* RuSbAs (Pmn21), neutral Sb vacancy, under -1% of biaxial strain in the (010) plane (on the ordered crystal's own axes), 24-atom cell, from the pure elements: r2SCAN meta-GGA (remark: doubtful: it includes the strain energy of another functional's geometry) defect formation energy 2.70 eV
* molybdenum mononitride (MoN) (P6₃/mmc), Vac_N[0], N-rich environment, 32 atoms per supercell: DFT (PBEsol) defect formation energy 1.70 eV
* MgHgTe2 (R3m), neutral Te vacancy (next to 1 Hg and 3 Mg), 28-atom cell, from the pure elements: LAK (remark: doubtful: it includes the strain energy of another functional's geometry) defect formation energy 1.64 eV
* Al₂Ga₂GeO₈ (C2/m), Geᵢ[0], pure-element reservoirs, 26-atom supercell: r2SCAN meta-GGA defect formation energy 5.25 eV